With HSE06 hybrid DFT, we obtain for Cd2 Mg2 S3 Se1 (space group #123) (remark: doubtful) a calculated band gap of 0.9 eV.
Calculations on a (110)-oriented surface of CuAuSn intermetallic (space group #216) (4.3 Å film) with TM (remark: doubtful: it includes the strain energy of another functional's geometry) yield a surface energy of 1.1 J/m2.